rev-vdW-DF2 predicts that the band of the Si-Cl stretch of Cl bonded to Si (mixed with the motion of the slab's own bonds; one mode per cell) at the reacting site after the step BCl3(g) → BCl2* + Cl* (at the two atoms of one dimer (bare Si and bare Si)) on otherwise H-passivated Si(001)-(2×1) surface (simulation cell of 2.4 nm²) (remark: the product may have lower forms) has a ⟨d⟩ of the stretching bonds of 2.102 Å.
r²SCAN+rVV10 gives the band of the antisymmetric Si-O stretch of OH bonded to Si (mixed with the bend of OH bonded to Si; motion of the slab's own bonds; one mode per cell) at the reacting site before the step O-H* + SiMe3Cl → O-SiMe3* + HCl on amorphous SiO2 slab bearing 4.1 OH per square nanometer of surface (simulation cell of 1.5 nm²) (remark: one small patch, and a learned potential made the glass) a ⟨d⟩ of the stretching bonds of 1.611 Å, a Cartesian force constant of the bonded pair projected onto the bond axis of 28.8 eV/Å² and a contrib. of named motion to band of 51 %.
r²SCAN+rVV10 gives the band of the symmetric Si-N stretch of NH bonded to two Si (mixed with the rock of CH3 bonded to Si; symmetric Si-C stretch of CH3 bonded to Si; one mode per cell) at the reacting site after the step N-H* + SiMe2(NMe2)2 → N-SiMe2(NMe2)* + HNMe2 on β-Si3N4(0001) functionalized with NH2 at 6.0/nm² and NH at 6.0/nm² (simulation cell of 1.5 nm²) (remark: the product may have lower forms) a ⟨d⟩ of the stretching bonds of 1.718 Å and a Cartesian force constant of the bonded pair projected onto the bond axis of 19.6 eV/Å².
r²SCAN+rVV10 predicts that the band of the antisymmetric Mo-F stretch of F bonded to Mo (mixed with the bend of OH bonded to two Al; 2 modes per cell) at the reacting site before the step O-H* + O-MoF5* → (O)2MoF4* + HF (earlier: MoF6 binds at O-H and loses F as HF) on hydroxylated α-Al2O3(0001), with 15.3 bridging OH per nm² (1.4 nm² cell) has a ⟨d⟩ of the stretching bonds of 1.878 Å and a Cartesian force constant of the bonded pair projected onto the bond axis of 19.4 eV/Å².
rev-vdW-DF2 gives the band of the O-H stretch of OH bonded to Hf (one mode per cell) at the reacting site before the step OH* + CF3COOH → O2CCF3* + H2O on hydroxylated m-HfO2(-111) with 2.3 terminal and 2.3 bridging OH groups per nm² (simulation cell of 1.3 nm²) a ⟨d⟩ of the stretching bonds of 0.972 Å.